Calculated properties

Task: estimate the vdW-DF2 result for CaCu5-type LaCo5 (P6/mmm, #191) ((0001) plane strained biaxially by +1%).
Answer: net magnetic moment μ 1.14 Bohr magnetons per atom
Experiment gives unstrained LaCo5 (P6/mmm) a saturation moment per atom of 1.22 μB.

Q: What does PBEsol give for VPtTe4 (P2/m) (+1.2% biaxial strain in the (001) plane)?
A: The net magnetic moment μ is 0.26 Bohr magnetons per atom.

Q: What does rev-vdW-DF2 give for CaZrCo10 (P6/mmm, #191)?
A: The net magnetic moment μ is 1.12 Bohr magnetons per atom.

Q: What does LDA+U give for Mn2TiSnO6 (R3, #146)?
A: The net magnetic moment μ is 0.00 Bohr magnetons per atom.

Task: estimate the PBE result for MnFeNi2 (Pmmm, #47) (-2.4% [001] uniaxial strain).
Answer: net magnetic moment μ 1.82 Bohr magnetons per atom

Task: estimate the PBE result for Hf4Co2C (Fd-3m, #227).
Answer: net magnetic moment μ 0.00 Bohr magnetons per atom

Q: What does PBE give for Mn2Fe2PdNi3 (Pmmm, #47)?
A: The net magnetic moment μ is 1.85 Bohr magnetons per atom.

Q: What does PBE give for La6V23C (Fm-3m, #225)?
A: The net magnetic moment μ is 0.00 Bohr magnetons per atom.

Task: estimate the PBEsol+U result for CrNbO4 (Cmmm) (spins alternating (010) planes).
Answer: net magnetic moment μ 0.00 Bohr magnetons per atom

Q: What does PBEsol give for Co3Fe5 (Cmm2, #35) (at 12 GPa)?
A: The net magnetic moment μ is 2.01 Bohr magnetons per atom.

Q: What does PBEsol give for Ti2Rh5Cu2Al5 (P4mm, #99)?
A: The net magnetic moment μ is 0.01 Bohr magnetons per atom.

Q: What does BLYP give for Pb2CoZnS4 (P4/mmm) (at 3 GPa)?
A: The net magnetic moment μ is 0.18 Bohr magnetons per atom.